We ran Meep, on r2SCAN on CuPd6U (P4/mmm, no. 123) and found that its wire-grid extinction ratio at 193 nm is 14.6 dB and its wire-grid transmittance at 193 nm is 28 %.

When V2(SO4)3 (R-3) is calculated with Meep, on r2SCAN+U with the gap of HSE06, the wire-grid extinction ratio at 193 nm is 5.2 dB and the wire-grid transmittance at 193 nm is 69 %.

When Al2GeTe (I-42d, no. 122) is calculated with Meep, on r2SCAN with the gap of HSE06, the wire-grid extinction ratio at 193 nm is 16.4 dB and the wire-grid transmittance at 193 nm is 34 %.

We ran Meep, on r2SCAN+rVV10 on BiIn2P (I-42d, no. 122) and found that its wire-grid extinction ratio at 193 nm is 12.2 dB and its wire-grid transmittance at 193 nm is 28 %.

We ran Meep, on r2SCAN+rVV10 with the gap of HSE06 on Bi3Se4Br (C2/m, no. 12) and found that its wire-grid extinction ratio at 193 nm is 9.9 dB and its wire-grid transmittance at 193 nm is 26 %.

When Mn2PrGe2 (I4/mmm, no. 139) is calculated with Meep, on r2SCAN, the wire-grid extinction ratio at 193 nm is 20.5 dB and the wire-grid transmittance at 193 nm is 30 %.

When SnGe2Si (I-42d) is calculated with Meep, on r2SCAN with the gap of HSE06, the wire-grid extinction ratio at 193 nm is 14.5 dB and the wire-grid transmittance at 193 nm is 34 %.

When V3Mn4Al (Im-3m) is calculated with Meep, on r2SCAN+rVV10, the wire-grid extinction ratio at 193 nm is 12.8 dB and the wire-grid transmittance at 193 nm is 27 %.

When V2TiO4 (Cmmm, no. 65) is calculated with Meep, on r2SCAN+rVV10 with the gap of HSE06, the wire-grid extinction ratio at 193 nm is 8.3 dB and the wire-grid transmittance at 193 nm is 60 %.

We ran Meep, on r2SCAN on body-centered cubic V and found that its wire-grid extinction ratio at 193 nm is 7.1 dB and its wire-grid transmittance at 193 nm is 27 %.

When Bi3Se2S (P-3m1, no. 164) is calculated with Meep, on r2SCAN+D4, the wire-grid extinction ratio at 193 nm is 5.2 dB and the wire-grid transmittance at 193 nm is 18 %.

When orthorhombic CaZrO3 (Pnma) is calculated with Meep, on r2SCAN with the gap of HSE06, the wire-grid extinction ratio at 193 nm is 14.8 dB and the wire-grid transmittance at 193 nm is 23 %.

We ran Meep, on r2SCAN+U with the gap of HSE06 on Mn9Cu6O20 (Cm, no. 8) and found that its wire-grid extinction ratio at 193 nm is 22.4 dB and its wire-grid transmittance at 193 nm is 33 %.

We ran Meep, on r2SCAN with the gap of HSE06 on gadolinium aluminum garnet (Al5Gd3O12) and found that its wire-grid extinction ratio at 193 nm is 2.2 dB and its wire-grid transmittance at 193 nm is 85 %.

We ran Meep, on r2SCAN+U with the gap of VASP's G0W0 from r2SCAN on FeNa2F5 (C2/c, no. 15) (gap: G0W0, wavelength: 193, period: 100, width: 30, height: 150) and found that its wire-grid extinction ratio at 193 nm is 0.1 dB and its wire-grid transmittance at 193 nm is 96 %.

We ran Meep, on r2SCAN on L21 AlCrFe2 and found that its wire-grid extinction ratio at 193 nm is 19.8 dB and its wire-grid transmittance at 193 nm is 28 %.